Computed values

the study of adsorption in HSE06+D4 (starting from r²SCAN's structures) predicts that the (210) surface of NiIrSi (space group Pnma) has an E_ads of CO (HSE06+D4) of -2.428 eV.